Mg3LaRh8 (Cm), neutral Mg-on-Rh antisite (site 2 of 4), 36-atom cell | r2SCAN (remark: doubtful: the result may have an error that comes from the set-up or the analysis) | average outward breathing displacement of the defect's nearest neighbours: 0.026 angstrom
trigonal S6Sn2Zr (P-31m) | rVV10 | enthalpy of formation: -0.8 eV/atom
tetragonal Ge2Ti2V (P4/mbm) | WC | DOS within ~0.4 eV of E_F: 0.677 states/eV per atom
rock-salt NbC (Fm-3m), Br substituting for C, 1 in 16 | PBEsol | DOS within ~0.4 eV of E_F: 0.324 states/eV per atom
LaFeAl11 (P-1), neutral Al vacancy (next to 10 Al), 26-atom cell, from the pure elements | PBEsol | E_form: 0.2 eV
tetragonal F4Fr2Zn (I4/mmm), Cl-on-F substitution (ClF) (next to 1 Zn), 1 in 20 | r2SCAN | lattice parameter along the a axis: 4.371 angstrom | lattice parameter c: 15.26 angstrom | average distance from the impurity site to its closest neighbour: 2.329 angstrom | lattice volume change on a per-atom basis: 4.332 %
cubic Li3Nb4O12Sr (Im-3), N-on-O substitution (NO), 1 in 24 | r2SCAN | DOS within ~0.4 eV of E_F: 0.111 states/eV per atom
In2NP (Cm), neutral O interstitial, 36-atom cell, from the pure elements | r2SCAN | E_form: -1.5 eV